Computed values

* Ru₃Ta(2 2 1) (space group No. 221): DFT-r2SCAN WF 4.43 eV
* As₂MnTi(202̄1) (space group No. 164): DFT-r2SCAN WF 4.23 eV
* β-USi2 (space group P6/mmm), (11-20) surface: DFT-r2SCAN WF 3.85 eV [lab value: USi2 (phase not stated): work function = 3 eV (thermionic emission)]
* Fe₈Si(3 0 1) (space group No. 139): DFT-r2SCAN WF 4.78 eV
* Heusler AlCu₂Sc(2 2 1): DFT-r2SCAN WF 3.53 eV
* Cu2HfGa (space group Fm-3m), (311) surface: DFT-r2SCAN WF 4.22 eV
* Ge₆Pt₄Y₃(0 1 4) (space group No. 11): DFT-r2SCAN WF 4.20 eV
* Nb3AlC2 (space group P63/mmc), (10-10) surface: DFT-r2SCAN WF 3.95 eV
* Ru₂ScTa(1 1 0) (space group No. 225): DFT-r2SCAN WF 4.27 eV
* ScNi2Ge (space group Fm-3m), (110) surface, no spin: DFT-r2SCAN WF 3.65 eV
* UIr2Si2 (space group I4/mmm), (116) surface: DFT-r2SCAN WF 3.93 eV
* Rh3Te2 (space group Cmcm), (130) surface: DFT-r2SCAN WF 4.54 eV